4H-silicon carbide, Zr-on-C substitution, 4H polytype, quasi-cubic (k) C site, charge +1, 1 unpaired electron, Zr relaxed off the site by PBEsol (partly with r2SCAN force constants) + T-matrix (remark: not checked against measurements; the defect's scattering is probably a little low; a charged defect's resonance can depend on the cell's size; leaves out scattering by the defect's spin or reorientation; from a small supercell, whose images affect the defect strongly) → frequency of the lowest phonon-scattering resonance, sharp or broad, determined from scattering phase shifts 4.2 THz
monoclinic gallium(III) oxide, Sb-on-Ga substitution, octahedral Ga site, neutral by PBEsol (partly with r2SCAN force constants) + T-matrix (remark: not checked against measurements) → frequency of the lowest phonon-scattering resonance, sharp or broad, determined from scattering phase shifts 1.6 THz
alpha-aluminum oxide (R-3c), Nb-on-Al substitution, charge +2 by PBEsol (partly with r2SCAN force constants) + T-matrix (remark: not checked against measurements; the defect's scattering is probably a little low; a charged defect's resonance can depend on the cell's size) → frequency of the lowest phonon-scattering resonance, sharp or broad, determined from scattering phase shifts 4.2 THz
beta-silicon nitride, Al at an interstitial site, charge +3 by PBEsol (partly with r2SCAN force constants) + T-matrix (remark: not checked against measurements; the defect's scattering is probably a little low; a charged defect's resonance can depend on the cell's size; this method makes the pure crystal's conductivity far too high) → frequency of the lowest phonon-scattering resonance, sharp or broad, determined from scattering phase shifts 4.0 THz
wurtzite AlN (P63mc), H on N's site, charge -1, 1 unpaired electron, H relaxed off the site, like an interstitial beside a vacancy by HSE06 (partly with r2SCAN force constants) + T-matrix (remark: not checked against measurements; the defect's scattering is probably a little low; a charged defect's resonance can depend on the cell's size; leaves out scattering by the defect's spin or reorientation; the change in the bonds probably reaches beyond the atoms calculated; from a small supercell, whose images affect the defect strongly; rough, as a distortion around the defect is nearly unstable) → frequency of the lowest phonon-scattering resonance, sharp or broad, determined from scattering phase shifts 3.2 THz
ZB indium arsenide, P-on-As substitution, neutral by PBEsol (partly with r2SCAN force constants) + T-matrix (remark: not checked against measurements; the host's gap nearly or wholly closes in this functional) → frequency of the lowest phonon-scattering resonance, sharp or broad, determined from scattering phase shifts 2.2 THz